Simulation summary

When Eu2Si5N8 (Pmn21, orthorhombic) is calculated with PBE+U, the total magnetic moment per atom is 0.93 μ_B/atom.